Calculated properties

According to r²SCAN, Mn2Pd2Pt (space group Immm, orthorhombic) has an average partial charge on manganese by Bader partitioning of 0.93 e, an average partial charge on palladium by Bader partitioning of -0.43 e and an average partial charge on platinum by Bader partitioning of -0.99 e.
According to r²SCAN, HfMoTa2 (space group Immm, orthorhombic) has an imaginary part of the dielectric constant due to interband transitions at 0.5 eV of 72, an imaginary part of the dielectric constant due to interband transitions at 0.75 eV of 36, an imaginary part of the dielectric constant due to interband transitions at 1 eV of 25, an imaginary part of the dielectric constant due to interband transitions at 1.25 eV of 25, an imaginary part of the dielectric constant due to interband transitions at 1.5 eV of 21 and an imaginary part of the dielectric constant due to interband transitions at 2 eV of 18.